First-principles data

Task: estimate the rev-vdW-DF2 result for C_Se in free-standing puckered monolayer SnSe (remark: its spin or shape changed in this method; an unsure charge correction; such values missed their lab check).
Answer: charge-state transition level (0/2-) referenced to the VBM 0.55 eV, charge-state transition level (0/2-) under the CBM 0.46 eV and ε(0/-2) − E_vac -3.98 eV

Q: What does LAK on r²SCAN geometries give for a Ga atom (neighbours O at 1.86, 1.87 and 1.91 Å; H at 2.18 Å; nearest metal Ga at 3.07 Å; 1.7 Å from the defect) with the most spin in its sphere at an O vacancy holding one H (charge 0; as H on metal; the missing O was bonded to 3 Ga; nearest metals Ga at 1.7 Å, Ga at 1.8 Å, Ga at 2.0 Å, Ga at 3.2 Å and Ga at 3.5 Å) in amorphous ternary oxide containing gallium and zinc in a mole ratio of 5 to 1 (remark: not checked against measurements; a learned potential made the glass; the isotropic part lacks core polarization; this form is never the stable one in HSE06)?
A: The isotropic average Tr(A)/3 of the ⁶⁹Ga hyperfine tensor is 2393 MHz, the ⁶⁹Ga principal hyperfine coupling (smallest in magnitude) is 2332 MHz, the intermediate-magnitude principal value of the ⁶⁹Ga hyperfine tensor is 2333 MHz and the largest-magnitude principal value of the ⁶⁹Ga hyperfine tensor is 2515 MHz.